Crystal & Space group & Theory & Cell length b [Å] & ρ_calc [g/cc] \\
\hline
orthorhombic SnTiO₂Se & Pmm2, no. 25 & LDA & 5.035 & 5.661 \\